DFT results

## second transition state in the aqueous cleavage of the Si-H bond of Si(SiH3)3-H (a cluster model of silicon) by water, 4 further explicit waters, in pure water, associative path; at this point: Si-H breaks and 2 H transfers
ωB97M-V/SMD//B3LYP-D4 results
Si-H Wiberg bond order (bond to the leaving group): 0.49
IAO-derived charge of the silicon center: 0.35 e
leaving-hydrogen IAO charge: -0.32 e